Simulation summary

Q: What does PET-OMAD-S (machine-learned potential) give for NbW3Se8 (Pm, no. 6) (remark: doubtful: it includes the strain energy of another functional's geometry)?
A: The E_form is -0.55 eV per atom.